In2SbBi [I-42d, No. 122], V_Bi^0, 32-atom cell, from the pure elements; HSE06 (remark: doubtful: it includes the strain energy of another functional's geometry); energy of formation: 2.92 eV
AuPd9Ta2 [P4/mmm, No. 123], Pd_Ta^0, 24-atom cell, from the pure elements; PBEsol; energy of formation: 2.21 eV
Hf4MnFe3 [P4/mmm], neutral Hf vacancy (next to 4 Fe and 4 Mn), 32-atom cell, from the pure elements; r2SCAN (remark: doubtful: it includes the strain energy of another functional's geometry); energy of formation: 3.87 eV
Cu3Au2Pt [C2/m, No. 12], Pt_Au^0 (site 2 of 3), 36-atom cell, from the pure elements; PET-OMat-S (machine-learned potential); energy of formation: -0.15 eV
Pt2TaS2Se4 [Cm, No. 8], S_Se^0 (site 3 of 4), 27-atom cell, from the pure elements; r²SCAN+D3(BJ); energy of formation: -0.08 eV
Zn2AgBa [R-3m, No. 166], B_i^0, 32-atom cell, from the pure elements; WC (remark: doubtful: it includes the strain energy of another functional's geometry); energy of formation: 1.58 eV
Nb2PtSe6 [C2/m, No. 12], O_i^0, 27-atom cell, from the pure elements; HSE06+D3(BJ) (remark: doubtful: it includes the strain energy of another functional's geometry); energy of formation: -0.36 eV
TiZrBa2O6 [Fm-3m, No. 225], Li_i^0, 40-atom cell, from the pure elements; WC (remark: doubtful: it includes the strain energy of another functional's geometry); energy of formation: 1.04 eV